## tetragonal Ag2MgGeS4 in I-4
r2SCAN+rVV10 results
lowest energy change on exchanging the positions of two dissimilar atoms: 0.36 eV

## chalcopyrite MgSnAs2 in I-42d
r²SCAN results
lowest energy change on exchanging the positions of two dissimilar atoms: 0.79 eV

## tetragonal BaGaAlS4 in P4/nbm
r2SCAN+rVV10 results
lowest energy change on exchanging the positions of two dissimilar atoms: -0.06 eV

## tetragonal Ti2MnCo5B2 in P4/mbm
r²SCAN results
lowest energy change on exchanging the positions of two dissimilar atoms: 0.40 eV

## tetragonal MnFe4SiB2 in I4/mcm
r²SCAN results
lowest energy change on exchanging the positions of two dissimilar atoms: -0.13 eV

## trigonal Li3GdS3 in P-31m
r²SCAN results
lowest energy change on exchanging the positions of two dissimilar atoms: 1.99 eV

## Ag4Hg3Sn2Se9 in P1
r2SCAN+rVV10 results
lowest energy change on exchanging the positions of two dissimilar atoms: 0.09 eV

## orthorhombic Y4AgS2 in Cmcm
r²SCAN results
remark: another defect is cheaper
lowest energy change on exchanging the positions of two dissimilar atoms: 3.58 eV

## tetragonal Ag2CuAsSe4 in I-4
r²SCAN results
lowest energy change on exchanging the positions of two dissimilar atoms: 0.11 eV

## chalcopyrite BeSiAs2
r2SCAN+rVV10 results
lowest energy change on exchanging the positions of two dissimilar atoms: 0.99 eV

## orthorhombic CuZn2InS4 in Pmn21
r²SCAN results
lowest energy change on exchanging the positions of two dissimilar atoms: 0.25 eV

## orthorhombic AgTe5 in Cmcm
r²SCAN results
lowest energy change on exchanging the positions of two dissimilar atoms: 0.30 eV

## orthorhombic LaTl2Bi2 in Cmcm
r2SCAN+rVV10 results
lowest energy change on exchanging the positions of two dissimilar atoms: 0.85 eV

## hexagonal Lu2CoAl3 in P63/mmc
r²SCAN results
lowest energy change on exchanging the positions of two dissimilar atoms: 0.39 eV

## orthorhombic Ca2Ni9Ga in Cmmm
r²SCAN results
lowest energy change on exchanging the positions of two dissimilar atoms: 0.07 eV

## Cu2HgSiS4 in Pmn21
HSE results
lowest energy change on exchanging the positions of two dissimilar atoms: 0.37 eV